## substitutional N on an O site with added H near the amorphous HfO2/amorphous In3GaZn2O8 interface, 0.5 Å deep in a-In3GaZn2O8, measured from interface 1
hybrid DFT (HSE06) results
remark: one site in one model; the passivant doesn't stay bonded at the defect; this method missed its lab check
A_iso(14N) of the atom with the highest spin population, q = +4: 28.2 MHz

## an Al vacancy near the interface of pseudomorphic Al0.25Ga0.75N on GaN(0001), 3.5 Å into the Al0.25Ga0.75N from interface 2, the N face, (000-1), of GaN against Al0.25Ga0.75N, at a site bonded to 4 N
hybrid DFT (HSE06) results
remark: one site in one model; this method missed its lab check
A_iso(14N) of the atom with the highest spin population, q = -1: 18.6 MHz

## nitrogen on the oxygen site near the Al2O3/Al0.25Ga0.75N(0001) interface, 0.7 Å into amorphous Al2O3 from interface 1, Ga face (0001) of Al0.25Ga0.75N against Al2O3, site bonded to 2 Al + 1 Ga
hybrid DFT (HSE06) results
remark: one site in one model; this method missed its lab check
A_iso(14N) of the atom with the highest spin population, q = +2: 28.8 MHz

## Al vacancy near the interface of a SiO2 layer on the polar faces of Al0.25Ga0.75N, 0.6 Å into the Al0.25Ga0.75N from interface 1, the metal face, (0001), of Al0.25Ga0.75N against SiO2, at a site bonded to 3 N + 1 O
hybrid DFT (HSE06) results
remark: one site in one model; a broken-symmetry spin state; this method missed its lab check
A_iso(14N) of the atom with the highest spin population, q = 0: -29.7 MHz

## nitrogen dangling bond with two Ga neighbours and one Al neighbour plus an added F atom, near the interface of Si3N4 grown on the polar faces of Al0.25Ga0.75N, 1.0 Å inside Al0.25Ga0.75N from interface 2, Si3N4/Al0.25Ga0.75N on the (000-1) N face
hybrid DFT (HSE06) results
remark: one site in one model; the passivant doesn't stay bonded at the defect; the defect moves or rebonds away from this site; its depth differs with its charge; this method missed its lab check
A_iso(14N) of the atom with the highest spin population, q = 0: 14.9 MHz